First-principles data

crystal  symmetry  system  theory  remark  surface energy per unit area [J/m²]
Nb4CoSi  P4/mcc  (111) surface, no spin  DFT (r2SCAN)  -  2.7
Mg2ZnTe3(101) slab  Cc, no. 9  -  r²SCAN+rVV10  -  0.5
Fe3Al2Si4(112) slab  Cmcm, no. 63  spin polarisation off  DFT (r2SCAN)  -  2.0
HoAsSe(100) slab  Pnma, no. 62  -  r²SCAN+rVV10  -  0.6
Ni4CuZn3(312) slab  I4/mmm, no. 139  spin polarisation off  DFT (r2SCAN)  -  2.0
Sc5Sn4(010) slab  Pnma, no. 62  -  DFT (r2SCAN)  -  1.1
NaCaSc3Te6(001) slab  C2, no. 5  -  r²SCAN+rVV10  may be polar  1.0
HfTi2Ge(111) slab  Cmcm, no. 63  -  r²SCAN+rVV10  -  2.3